Simulation summary

amorphous In-Ga-Zn oxide (In:Ga:Zn = 1:2:1), O atom (neighbours Ga at 1.82 Å (which has 4 O), In at 2.09 Å (6 O), In at 2.18 Å (5 O); 2.33 Å from the defect) at interstitial H (charge -1; as H on metal; nearest metals Zn at 1.6 Å, In at 1.9 Å, Ga at 2.8 Å, In at 2.9 Å and In at 2.9 Å) by HSE06 ΔSCF on r2SCAN geometries (remark: not checked against measurements; a learned potential made the glass; usually not the lowest form at this charge; without the cell's charged background, about 0.2 eV higher per unit of positive charge) => O 1s core-level binding energy shift relative to the O average in the defect-free film -0.58 eV
2H-WSe2 (P63/mmc), O on Se's site next to a vacancy of Se, 2H polytype, at the measured lattice, charge 0, atom: O with 3 W at 2.05 Å, part of the defect by PBEsol ΔSCF on r2SCAN geometries (remark: such values missed their lab check) => O 1s core-level binding energy shift relative to substitutional O on the Se site in charge state 0 -0.01 eV
monoclinic hafnium dioxide, Sn$_{Hf}$-Al$_{Hf}$ complex, charge -3, atom: O with 1 Al at 1.84 Å, 1 Hf at 2.05 Å and 1 Sn at 2.21 Å, 1.8 Å from the defect by HSE06 ΔSCF on r2SCAN geometries (remark: such values missed their lab check) => ΔE$_{B}$(O 1s) relative to the same site in the perfect lattice -1.32 eV, O 1s core-level binding energy shift relative to the average over O sites in the perfect crystal -1.58 eV
amorphous In-Ga-Zn oxide (In:Ga:Zn = 3:1:1), O atom (neighbours Zn at 1.89 Å (which has 3 O), Zn at 1.97 Å (4 O), Zn at 2.04 Å (4 O), Zn at 2.12 Å (4 O); 3.14 Å from the defect) at an O vacancy (charge +2; the missing O was bonded to 1 In and 3 Zn; nearest metals Zn at 2.2 Å, Zn at 2.6 Å, In at 2.7 Å, Zn at 2.7 Å and Zn at 3.3 Å) by r2SCAN ΔSCF (remark: not checked against measurements; a learned potential made the glass; without the cell's charged background, about 0.2 eV higher per unit of positive charge) => O 1s core-level binding energy shift relative to the O average in the defect-free film 0.81 eV
hydroxylated ($\bar{1}$11) surface of monoclinic ZrO$_{2}$ with 4.5 bridging OH groups per nm², O atom (in CH3O3S; bonded to S, and to Zr of the surface; one of 3 alike) of the adsorbed product of the step OH* + MeSO3H → O3SMe* + H2O, adsorbed at an areal density of 0.75/nm² by PBEsol ΔSCF on r2SCAN+rVV10 geometries (remark: not checked against measurements; the product may have lower forms) => chemical shift ΔE$_{b}$ of the O 1s photoelectron line against S-bonded O in methanesulphonic acid vapour -1.34 eV
InGaZnO$_{4}$ (amorphous), O atom (neighbours Ga at 1.83 Å (which has 4 O), Zn at 1.95 Å (4 O), In at 2.06 Å (5 O); 2.53 Å from the defect) at an O vacancy (charge 0; the missing O was bonded to 1 In and 2 Zn; nearest metals Zn at 1.9 Å, In at 1.9 Å, Zn at 2.3 Å, Ga at 2.8 Å and Ga at 3.0 Å) by r2SCAN ΔSCF (remark: not checked against measurements; a learned potential made the glass) => O 1s core-level binding energy shift relative to the O average in the defect-free film 0.17 eV
a-InGaZnO (In:Ga:Zn = 5:1:3), hydroxyl's O at an O vacancy holding two H (charge +2) by LAK ΔSCF on r2SCAN geometries (remark: a learned potential made the glass; without the cell's charged background, about 0.2 eV higher per unit of positive charge; some sites include a lasting rearrangement of the glass) => O 1s ⟨ΔE$_{b}$⟩ over 4 sites (zero at the mean O binding energy of the film without defects) 1.57 eV, ΔBE(O 1s) relative to the O mean in the defect-free film (min of 4 sites) 1.10 eV, O 1s BE shift vs. the defect-free film's O mean (highest of 4 sites) 1.81 eV
a-SiO$_{2}$ functionalized with OH at 4.1 groups/nm², O atom (in a molecule with no bond to the surface; bonded to H and C; accepting an H bond from O, donating an H bond to O) of intact adsorbed BuOH, adsorbed at an areal density of 0.69/nm² by PBEsol ΔSCF on r2SCAN+rVV10 geometries (remark: not checked against measurements; one small patch, and a learned potential made the glass; the surface is metastable, as it has a lower form) => core-level O 1s binding-energy shift (relative to O bonded to H and C in gaseous BuOH) -0.23 eV
In$_{2}$O$_{3}$ (amorphous), O atom (neighbours In at 2.04 Å (which has 5 O), In at 2.09 Å (6 O), In at 2.20 Å (6 O); 2.33 Å from the defect) at interstitial H (charge -1; as H on metal; nearest metals In at 1.8 Å, In at 2.3 Å, In at 2.5 Å, In at 2.5 Å and In at 3.2 Å) by LAK ΔSCF on r2SCAN geometries (remark: not checked against measurements; a learned potential made the glass; usually not the lowest form at this charge; without the cell's charged background, about 0.2 eV higher per unit of positive charge) => O 1s core-level binding energy shift relative to the O average in the defect-free film -0.59 eV
amorphous In-Zn oxide (In:Zn = 1:3), O atom (neighbours Zn at 1.99 Å (which has 4 O), Zn at 1.99 Å (4 O), Zn at 2.08 Å (4 O), In at 2.08 Å (4 O); 2.57 Å from the defect) at interstitial H (charge -1; as H on metal; nearest metals Zn at 1.7 Å, Zn at 1.7 Å, Zn at 2.6 Å, In at 3.0 Å and Zn at 3.1 Å) by HSE06 ΔSCF on r2SCAN geometries (remark: not checked against measurements; a learned potential made the glass; usually not the lowest form at this charge; includes a lasting rearrangement of the glass; without the cell's charged background, about 0.2 eV higher per unit of positive charge) => O 1s core-level binding energy shift relative to the O average in the defect-free film 0.14 eV
amorphous InGaO_x (In/Ga = 1/2), O atom (neighbours Ga at 1.86 Å (which has 4 O), Ga at 1.96 Å (5 O), Ga at 2.17 Å (5 O), In at 2.28 Å (7 O)), pristine, quenched model 1 by r2SCAN ΔSCF (remark: not checked against measurements; a learned potential made the glass) => O 1s core-level binding energy shift relative to the O average in the defect-free film 0.14 eV
bare Mo(110), O atom (in CO; bonded to C, and to 2 Mo of the surface; one of 2 alike) of the adsorbed product of the step Co(C5H5)(CO)* → Co(C5H5)* + CO* (earlier: CoCp(CO)2 dissociates at its bond to CO), coverage 0.89 per nm² by RPBE ΔSCF on r2SCAN+rVV10 geometries (remark: not checked against measurements; the product may have lower forms) => core-level O 1s binding-energy shift (relative to O bonded to C in gaseous CoCp(CO)2, after adding the adsorbate-free surface's work function) -2.80 eV
a-InGaZnO (In:Ga:Zn = 1:3:2), O atom (neighbours Ga at 1.83 Å (which has 4 O), Ga at 1.84 Å (4 O)), pristine, quenched model 3 by r2SCAN ΔSCF (remark: not checked against measurements; a learned potential made the glass) => O 1s core-level binding energy shift relative to the O average in the defect-free film -0.36 eV
a-InGaZnO (In:Ga:Zn = 1:3:6), O atom (neighbours Zn at 1.85 Å (which has 3 O), Zn at 1.97 Å (5 O), In at 2.08 Å (4 O); 2.81 Å from the defect) at an O vacancy holding one H (charge +1; as H on metal; the missing O was bonded to 1 In, 1 Ga and 2 Zn; nearest metals Ga at 1.9 Å, Zn at 2.0 Å, Zn at 2.4 Å, In at 2.8 Å and Zn at 3.6 Å) by LAK ΔSCF on r2SCAN geometries (remark: not checked against measurements; a learned potential made the glass; without the cell's charged background, about 0.2 eV higher per unit of positive charge) => O 1s core-level binding energy shift relative to the O average in the defect-free film -0.40 eV
periclase (magnesia), H$_{i}$-Al$_{Mg}$ complex, charge 0, atom: O with 1 Al at 1.79 Å and 4 Mg at 2.00 to 2.26 Å, 1.8 Å from the defect by r2SCAN ΔSCF (remark: such values missed their lab check) => O 1s core-level shift relative to the perfect crystal -0.62 eV, initial-state contribution to the O 1s core-level shift relative to the perfect crystal -0.62 eV, final-state relaxation contribution to the O 1s BE shift from the perfect-lattice value 0.00 eV
bare NiSi(010), in the setting Pnma, whose b is the shortest axis, O atom (in C4H10AlO; bonded to C and Al, and to Si of the surface) of reacted AlMe2(OiPr) (split into C4H10AlO (on Ni and Si) and CH3 (on Si)), coverage 0.44 per nm² by RPBE ΔSCF on r2SCAN+rVV10 geometries (remark: not checked against measurements; the thin slab distorts; the surface is metastable, as it has a lower form; other products may be lower) => core-level O 1s binding-energy shift (relative to O bonded to C and Al in gaseous AlMe2(OiPr), after adding the adsorbate-free surface's work function) 0.30 eV